Cd5Zr2S4Cl10 (P-3m1) by HSE06+D3 => V/N 23.4 A^3/atom